Task: estimate the HSE06 result for LiBeSi3N5 (space group P21).
Answer: calculated least direct gap 6.34 eV, density 3.15 g/cm³ and energy above competing phases 37 meV/atom